We ran r²SCAN+rVV10 on w-GaN:B with B at 16.7% of cation sites ((0001) film, +1% biaxial strain, one Ga$_{40}$B$_8$N$_{48}$ SQS, single-domain) (remark: linear only in small strains; functionals disagree widely) and found that its clamped-ion piezoelectric constant e33 is -0.84 C/m² and its internal-strain part of the piezoelectric constant e33 is -0.28 C/m².

We ran r²SCAN+rVV10 on Sr-doped polar orthorhombic Hf$_{0.5}$Zr$_{0.5}$O$_2$ (Pca2₁) with Sr on 3.12% of cation sites and charge-compensating vacancies on 1.56% of O sites (zero stress, single Zr$_{16}$Hf$_{15}$SrO$_{63}$ SQS, single domain, axis 1 ∥ long axis, axis 3 ∥ P (fluorite reference)) and found that its clamped-ion piezoelectric constant e33 is 0.59 C/m², its internal-strain part of the piezoelectric constant e33 is -2.08 C/m² and its clamped-ion elastic constant C33 is 426 GPa.

We ran r²SCAN+rVV10 on w-GaN:In with In at 8.33% of cation sites ((0001) film, -3% biaxial strain, one Ga$_{44}$In$_4$N$_{48}$ SQS, single-domain) and found that its clamped-ion piezoelectric constant e33 is -0.96 C/m², its internal-strain part of the piezoelectric constant e33 is 1.48 C/m² and its clamped-ion elastic constant C33 is 507 GPa.

We ran r²SCAN+rVV10 on polar orthorhombic (Pca21) Hf0.5Zr0.5O2 with Al on 3.12% of the cation sites and Ta on 3.12% of the cation sites (stress-free, one quasi-random Hf15Zr15AlTaO64 cell, single domain, axis 1 the long one and 3 along the polarization as counted from fluorite) and found that its clamped-ion piezoelectric constant e33 is 0.62 C/m², its internal-strain part of the piezoelectric constant e33 is -2.23 C/m² and its clamped-ion elastic constant C33 is 444 GPa.

We ran r²SCAN+rVV10 on wurtzite AlN co-doped with Ca (16.7% of cation sites) and Hf (16.7% of cation sites) ((0001) film, 0% biaxial strain, one Al$_{32}$Ca$_8$Hf$_8$N$_{48}$ SQS, single-domain) and found that its clamped-ion piezoelectric constant e33 is -0.50 C/m², its internal-strain part of the piezoelectric constant e33 is 2.24 C/m² and its clamped-ion elastic constant C33 is 373 GPa.

We ran r²SCAN+rVV10 on polar orthorhombic (Pca21) ZrO$_2$ with Ca on 6.25% of the cation sites and W on 6.25% of the cation sites (zero stress, single Zr$_{28}$Ca$_2$W$_2$O$_{64}$ SQS, single domain, axis 1 ∥ long axis, axis 3 ∥ P (fluorite reference)) and found that its clamped-ion piezoelectric constant e33 is 0.64 C/m², its internal-strain part of the piezoelectric constant e33 is -2.46 C/m² and its clamped-ion elastic constant C33 is 422 GPa.

When wurtzite Al0.75Sc0.25N with Ge on 12.5% of the cation sites and compensating vacancies on 4.17% of the cation sites (stress-free, one quasi-random Al28Sc12Ge6N48 cell, single domain) is calculated with r²SCAN+rVV10, the clamped-ion piezoelectric constant e33 is -0.48 C/m², the internal-strain part of the piezoelectric constant e33 is 2.62 C/m² and the clamped-ion elastic constant C33 is 394 GPa.

When nitrogen-doped polar orthorhombic ZrO$_2$ (space group Pca2_1), N on 3.12% of anion sites, compensating V_O on 1.56% of O sites (+2% biaxially strained single-domain (001) film, Zr$_{32}$O$_{61}$N$_2$ cell, axes 1 and 3 along the long axis and the fluorite-referenced polarization, respectively) is calculated with r²SCAN+rVV10, the clamped-ion piezoelectric constant e33 is 0.58 C/m², the internal-strain part of the piezoelectric constant e33 is -2.45 C/m² and the clamped-ion elastic constant C33 is 407 GPa.